Simulation summary

crystal; theory; remark; activation energy for migration of the Cl–vacancy pair on Ag sites along [001] [eV]; activation energy for migration of the Cl–vacancy pair on Ag sites along [1-30] [eV]; E_m of the Cl interstitial/interstitialcy along [001] [eV]; E_m of the Cl interstitial/interstitialcy along [1-30] [eV]
Cl diffusion along the Σ5 (310)[001] symmetric tilt grain boundary in fcc Ag; PBEsol; the same calculation in r2SCAN missed its lab check; 0.76; 0.93; 0.44; 0.78